Computed values

Calculations on aluminum on the silicon sublattice at the Si core of a basal 90° Shockley partial in SiC (No. 186) (4H polytype, Burgers vector 1/3⟨1-100⟩, line along ⟨11-20⟩, glide plane (0001), core structure: glide set, with the single-period reconstruction, one defect per 12.3 Å of line) with r2SCAN meta-GGA yield a shortest interatomic distance to Al at the core in charge state -1 of 1.99 Å, a Löwdin charge on Al at the dislocation core in charge state -1 of 0.82 e, a distance r from the core center, most stable site, charge state -1 of 2.4 Å and an excess Voronoi volume of its most stable site in the clean dislocation core, for charge state -1 of 6.2 %.